Computed values

formula & system & method & remark & Cl 2p3/2 BE shift, initial-state part (adsorbate-free surface WF added, reference: Cl bonded to H in gas-phase HCl) [eV] \\
\hline
pristine Rh(111) & Cl atom (bonded to W) of intact adsorbed WCl5, areal coverage of 1.01 per square nanometer & r2SCAN ΔSCF on r2SCAN+rVV10 geometries & not checked against measurements; includes a rearrangement of the slab; may be in another magnetic state; at best metastable, as a reacted form is lower & -0.63 \\